Crystal  Space group  System  Theory  Remark  Result
clean (11-20) face of GaN  -  reaction In(CH3)3(g) → In(CH3)2* + CH3* (dissociative adsorption; In(CH3)2 goes to the N atom and CH3 to the Ga atom) at two bonded surface atoms (bare Ga and bare N), 1.14 nm² cell  transition-state theory on rev-vdW-DF2//r²SCAN+rVV10  r2SCAN+rVV10 missed its lab check on barriers; a lower path may exist  log10 of the rate of crossing the barrier in s⁻¹ (from the gas at 1 Torr, per free site, 1100 °C) 3.9; log10 of the rate constant of crossing the barrier in s⁻¹ (from the adsorbed state, 700 °C) 11.4; log10 of the rate constant of crossing the barrier in s⁻¹ (from the adsorbed state, 900 °C) 11.7; log10 of the rate constant of crossing the barrier in s⁻¹ (from the adsorbed state, 1100 °C) 12.0
N on O's site in amorphous In-Ga-Zn oxide (In:Ga:Zn = 3:1:1)  -  at an O site originally bonded to Ga at 1.86 Å, Zn at 2.06 Å, In at 2.34 Å, In at 2.48 Å  r2SCAN  a learned potential made the glass; not checked against measurements, and a related check on crystals missed; a single hole may be bound too weakly; one site in one model  transition level below conduction band (+1/0) 0.05 eV; transition level below conduction band (0/-1) 0.24 eV; transition level above valence band (+1/0) 1.18 eV; transition level above valence band (0/-1) 0.99 eV
(0001)-oriented α-quartz (SiO2) with 9.7 × 10¹⁴ geminal surface hydroxyls per cm²  -  etch step (*O)2SiF2 + Cl2(g) → (*O)SiClF2 + *OCl (Cl2 breaking the Si-O back bond), 1.44 nm² cell  r²SCAN+rVV10  charges from the smooth valence density  Bader charge of the reacting O atom at the transition state -1.13 e; Bader charge of the reacting Si atom at the transition state 3.19 e
pristine W(110)  -  reaction MoO2Cl2 → MoO2Cl* + Cl* at a full inhibitor layer of bis(dimethylamino)dimethylsilane (bound by SiMe2(NMe2)2 → SiC4H12N* + C2H6N*; 1.3 per nm²), less one molecule per cell,, 1.48 nm² cell, gas at 10 Pa  transition-state theory on rev-vdW-DF2//r²SCAN+rVV10  not checked against measurements; an upper limit; with estimated vibrations  log10 of the net rate per site in s⁻¹, ignoring competing reactions (250 °C) 4.2; log10 of the net rate per site in s⁻¹, ignoring competing reactions (400 °C) 4.2; log10 of the net rate per site in s⁻¹, ignoring competing reactions (550 °C) 4.1
*Rh(CH3)(CO)2 + *H → *Rh(CO)2 + *CH4 on Rh(111)  -  -  harmonic transition-state theory on RPBE//rev-vdW-DF2  -  log10 of the forward rate constant in s⁻¹ (200 °C, per site at unit coverages) 7.5; log10 of the forward rate constant in s⁻¹ (300 °C, per site at unit coverages) 8.7; log10 of the forward rate constant in s⁻¹ (400 °C, per site at unit coverages) 9.6; log10 of the backward rate constant in s⁻¹ (300 °C, per site at unit coverages) 3.9
polar orthorhombic (Pca21) Hf0.5Zr0.5O2 with Ga on 6.25% of the cation sites and compensating vacancies on 1.56% of the O sites  -  (111) film at -1% biaxial strain, one quasi-random Hf15Zr15Ga2O63 cell, uniform polarization reversal through the tetragonal structure  HSE06 on r²SCAN+rVV10 geometries  the tetragonal structure is distorted  computed band gap (at the transition state) 5.15 eV
amorphous Rh35Al65  -  melt-quenched, atoms at rest  LDA + Kubo-Greenwood on PBEsol geometries  the same calculation in r2SCAN missed its lab check on glasses; a learned potential made the glass  residual resistivity 204 μΩ cm
attack by the O atom of aqueous NH2OH on Ta2O5 (modeled by the TaO(OH)2-OTaO(OH)2 cluster) with rupture of the Ta–O bond  -  3 further explicit waters, etchant at 1 mol/L, a path on which the metal first binds the new group  r²SCAN-D4/SMD//B3LYP-D4  this method missed its lab check; includes the metal's uptake of water; the metal may hold too few waters; forms with a further bridge, which can be much lower, were left out  Gibbs energy of the reactant complex relative to the separated reactants (25 °C) -64.6 kJ/mol; Gibbs energy of the first transition state relative to the separated reactants (Ta-O forms and H transfer, 25 °C) -50.3 kJ/mol; Gibbs energy of the first intermediate relative to the separated reactants (with the bond whole and a new group other than water on the metal, 25 °C) -86.2 kJ/mol; Gibbs energy of the second transition state relative to the separated reactants (H transfer, 25 °C) -72.2 kJ/mol; Gibbs energy of the second intermediate relative to the separated reactants (with the bond whole and a new group other than water on the metal, 25 °C) -63.0 kJ/mol; Gibbs energy of the third transition state relative to the separated reactants (Ta-O breaks, 25 °C) -34.2 kJ/mol
rearranged F-bearing amorphous Al2O3 surface at an adsorbed HF coverage of 7.2 nm⁻²  -  1.11 nm² cell  r²SCAN+rVV10  a rebuilt layer, which a real surface needn't reach; one patch of a glass that a learned potential made  highest occupied level of the slab's upper half (relative to vacuum) -8.41 eV; lowest unoccupied level of the slab's upper half (relative to vacuum) -2.88 eV
Si dangling bond (backed by three Si) with added SH near the interface of HfO2 on Si(001)  -  0.6 Å into the Si from interface 1, the upper (001) face of Si against HfO2  HISS  one site in one model; the site was built around H, so may be tight; a lower structure may be missing; not checked against measurements  passivation reaction energy (negative if exothermic) exchanging atoms with orthorhombic S8 and H2 molecules (Fermi level at mid-gap of Si) -0.95 eV; passivation reaction energy (negative if exothermic) from H2S, releasing 1/2 H2 (Fermi level at mid-gap of Si) -0.45 eV
indium gallium zinc oxide  P2/m  gallium vacancy, with its cations ordered, net spin 0 μB at charge -1 and 1 μB at charge -2, in a metastable form at charge -1  r2SCAN  one charge is never the lowest (negative U); the same atoms are lower as another defect; a lower electronic state was found; less sure for a partly filled level  mass-weighted displacement ΔQ between the charge states (-1/-2) 0.80 amu^½ Å; largest displacement of an atom between the charge states (-1/-2) 0.04 Å
Al(acac)(CH3)2 adspecies on the (110) surface of Al/Ir-terminated IrAl  -  acac: acetylacetonate  optB88-vdW//rev-vdW-DF2  the same calculation in rev-vdW-DF2 missed its lab check on binding energies; a bond is so stretched that an adsorbate may be little more than its pieces  harmonic free energy of adsorption at 10 Pa (200 °C) -0.01 eV; harmonic free energy of adsorption at 10 Pa (300 °C) 0.37 eV; harmonic free energy of adsorption at 10 Pa (400 °C) 0.74 eV
(CF3)2CHOH → CF3CH(CF2)OH + F (gas phase)  -  parent molecule: hexafluoroisopropanol  r²SCAN-D4//ωB97X-D3(BJ)  not checked against measurements  bond dissociation energy at 0 K 5.18 eV
pristine Ru(0001)  -  trimethylaluminium adsorbed, 1.01 nm² cell  r²SCAN+rVV10  -  shortest distance from the molecule's Al to the surface's Ru 2.47 Å; shortest distance from the molecule's C to the surface's Ru 2.33 Å; elongation of the molecule's most stretched Al-C bond on adsorption 8 %; net Bader charge of the adsorbed molecule 0.41 e
gold  Fm-3m  Nb_Au at the ISF on the (111) plane  PBEsol on r²SCAN geometries  not checked against measurements  segregation energy (on the site nearest the fault plane, negative if bound) 0.085 eV; segregation energy (on the lowest site near the fault, negative if bound) 0.005 eV
bare monoclinic ZrO2(-111)  -  surface Zr atom (bonded to 6 O, and to N of the adsorbate; 0.9 Å below the adsorbate-free surface's top heavy atom; one of 3 alike) beside reacted Zr(NMe2)4 (split into C6H18N3Zr (on O and Zr) and C2H6N (on Zr)), coverage 0.75 per nm²  r²SCAN ΔSCF on r²SCAN+rVV10 geometries  its lab check passed, but had no case like this; its calibration, in a metal, may not carry over; other products may be lower; less sure for a transition metal in a compound  core-level Zr 3d5/2 binding energy (from the vacuum level of the adsorbate-free surface, calibrated to one measured line) 186.56 eV